DFT results

| Crystal | Case | Method | Remark | Result |
|---|---|---|---|---|
| the reaction AlH3(N(CH3)3)* → AlH3* + N(CH3)3* on Al/Sc-terminated Al3Sc(111) precovered with 2.5 acac per nm² | 2.03 nm² cell, acac: acetylacetonate | harmonic transition-state theory on optB88-vdW//rev-vdW-DF2 | the same calculation in rev-vdW-DF2 missed its lab check on clean surfaces' barriers; it may split as it lands; the barrier may be too high, as the path starts above the reactants' lowest state; may be too fast, as any rise to the separated fragments isn't counted | log10 k_fwd (s⁻¹) at 200 °C -1.1; log10 k_fwd (s⁻¹) at 300 °C 1.4; log10 k_fwd (s⁻¹) at 400 °C 3.1 |
| bare Ta(110) | ordered monolayer of C6H6O (R-OH → RO* + ½ H2, R = phenyl), 3.72 molecules per nm², 2 per cell | rev-vdW-DF2 | not checked against measurements; a ring has leant over, and binds through its carbons | grafting energy per molecule from the vapour onto the ungrafted surface (favourable when negative) -2.86 eV; areal reaction energy ΔE/A (uncoated surface and gas as reference, ΔE < 0 favorable) -10.6 eV/nm² |